Computed values

When YSc$_2$Hf$_3$N$_6$ (yttrium scandium hafnium nitride) (No. 12) is calculated with PET-OMAD-S (machine-learned potential), the volume per atom is 11.7 Å3/atom.
When CuO (copper oxide) (No. 131) is calculated with DFT (LDA), the calculated E$_{gap}$ is 0.00 eV.
When a beta1-K₂UF₆(101̄0) slab (d_slab = 11.3 Å) is calculated with DFT-HSE06, the ionization potential is 5.06 eV.
When the Mg-Hf-In compound MgHf$_2$In$_3$ (No. 65) is calculated with DFT-r2SCAN, the electronic density of states near the Fermi level (within about 0.2 eV) is 0.340 states/eV per atom.
When a neutral Zr-on-Ti antisite in Zr2TiGeO8 (C222) (48-atom cell, from the pure elements) is calculated with DFT-PBEsol, the ΔE$_f$ is -0.93 eV.
When a neutral Cl vacancy (V_{Cl}) (site 2 of 3) in Ru₂Cl₅I (Amm2) (simulation box of 32 atoms) is calculated with HSE06+D3(BJ), the electronic density of states near the Fermi level (within about 0.4 eV) is 0.303 states/eV per atom.
When GeSb$_2$Se$_4$ (No. 160) is calculated with LAK (remark: doubtful: it includes the strain energy of another functional's geometry), the formation energy is -0.11 eV/atom.
We ran r2SCAN+D3(BJ)-ATM on barite (BaSO$_4$) and found that its formation energy is -2.51 eV/atom. As measured, it has a formation enthalpy of -1473.2 kJ/mol, or -2.5448 eV/atom (298 K).
We ran DFT-PBEsol on the Ti-Cu-Ag compound Ti$_4$Cu$_5$Ag (No. 65) and found that its formation energy is -0.03 eV/atom.
When a (1 1 0) slab of Ta-Pt compound TaPt$_8$ (No. 139) (5.9 Å film) is calculated with DFT-PBEsol, the work function φ is 5.55 eV.
We ran DFT-r2SCAN on the La-Y-Pd-Cu compound LaYPdCu (No. 216) and found that its volume per atom is 22.9 Å3/atom.
We ran DFT-PBEsol on Mn$_6$Fe$_2$Co$_3$Ge (manganese iron cobalt germanide) (No. 38) and found that its density is 8.445 g/cm³, its mean distance to the closest neighbouring atom is 2.424 Å, its lattice parameter a is 5.697 Å, its lattice parameter b is 3.984 Å, its c-axis length is 11.97 Å and its mean nearest-neighbour (NN) distance of cobalt for a coordination number of 8 is 2.444 Å.